First-principles data

With PBEsol on HSE06 geometries, we obtain for the (O_i–O_i) defect complex in C-type Y2O3 (charge -1, spin 1/2, about C1 symmetry, nucleus: Y with 7 O at 2.22 to 2.47 Å, 2.31 Å from the atom with the most spin) (remark: this charge is never the stable one; the isotropic part lacks core polarization) a ⁸⁹Y Fermi contact coupling a_iso of -3.68 MHz and an Y-89 axial HFCC b (A∥ = a_iso + 2b) of -2.38 MHz.